DFT results

Compound  Functional  Remark  Result
MgB2(10−11) (aluminium diboride type) with an Ir(111) overlayer  r²SCAN+rVV10  this method failed its lab check  separation work 3.98 J m⁻²; adhesion work (no more than twice the surface energy of the metal) 3.98 J m⁻²; contact angle 68 deg
cubic Ge(100)/tetragonal GeO2(100) junction  r²SCAN+rVV10  -  ideal work of separation (W_sep) 1.04 J m⁻²; d_min (film–substrate) 1.88 Å; dipole potential step across the interface -1.70 eV
Ti2N(110) (anti-rutile type) with a Pb(111) overlayer  r²SCAN+rVV10  -  separation work 2.28 J m⁻²; adhesion work (no more than twice the surface energy of the metal) 0.93 J m⁻²; contact angle 0 deg; interface distance d_int 1.84 Å
hexagonal YSF(0001)/tetragonal Ba2PbO4(112) junction  r²SCAN+rVV10  -  ideal work of separation (W_sep) 1.85 J m⁻²; d_min (film–substrate) 2.15 Å; dipole potential step across the interface 2.72 eV
orthorhombic PrScO3(101)/cubic CaS(100) junction  r²SCAN+rVV10  -  ideal work of separation (W_sep) 1.51 J m⁻²; d_min (film–substrate) 2.33 Å; dipole potential step across the interface -1.16 eV
cubic AcH2(110)/trigonal HfTe2(0001) junction  r²SCAN+rVV10  -  ideal work of separation (W_sep) 1.05 J m⁻²; d_min (film–substrate) 3.20 Å; contact potential Vc -3.17 eV
Pnma Ca2GeO4(101) on Cmc21 Ag2GeS3(100)  r²SCAN+rVV10  -  ideal work of separation (W_sep) 0.78 J m⁻²; d_min (film–substrate) 2.24 Å; dipole potential step across the interface -1.90 eV
rhombohedral RbPrSe2(10-14)/hexagonal MoTe2(0001) junction  r²SCAN+rVV10  -  ideal work of separation (W_sep) 0.33 J m⁻²; d_min (film–substrate) 3.72 Å; dipole potential step across the interface -0.24 eV
monoclinic HfSe3(001)/cubic PoO2(110) junction  r²SCAN+rVV10  -  ideal work of separation (W_sep) 0.35 J m⁻²; d_min (film–substrate) 3.45 Å; dipole potential step across the interface -0.04 eV
Fm-3m CeO2(110) on P21/m ZrSe3(001)  r²SCAN+rVV10  -  ideal work of separation (W_sep) 0.45 J m⁻²; d_min (film–substrate) 3.42 Å; dipole potential step across the interface 0.03 eV
t-HfO2(001)/hexagonal ZnO(10-10) junction  r²SCAN+rVV10  -  ideal work of separation (W_sep) 1.87 J m⁻²; d_min (film–substrate) 1.95 Å; dipole potential step across the interface 0.82 eV
HfSiO4(100) (zircon type) with an Au(001) overlayer  r²SCAN+rVV10  this method failed a lab check: a work of adhesion's change between two substrates  separation work 0.71 J m⁻²; adhesion work (no more than twice the surface energy of the metal) 0.71 J m⁻²; contact angle 119 deg
tetragonal Sr3Ti2O7(001)/monoclinic Ta2O5(110) junction  r²SCAN+rVV10  -  ideal work of separation (W_sep) 1.54 J m⁻²; d_min (film–substrate) 1.94 Å; dipole potential step across the interface -3.13 eV
bcc Cr(110)/cubic Mo3Ge(110) junction  r²SCAN+rVV10  -  ideal work of separation (W_sep) 5.11 J m⁻²; d_min (film–substrate) 2.44 Å; contact potential Vc 1.08 eV
α-ZnAl2S4(110)/cubic pyrochlore Ca2Nb2O7(110) junction  r²SCAN+rVV10  -  ideal work of separation (W_sep) 0.81 J m⁻²; d_min (film–substrate) 1.77 Å; dipole potential step across the interface 1.54 eV
hexagonal TaB2(10-12)/orthorhombic BaAu2P4(011) junction  r²SCAN+rVV10  this method failed a lab check: work of separation  ideal work of separation (W_sep) 2.55 J m⁻²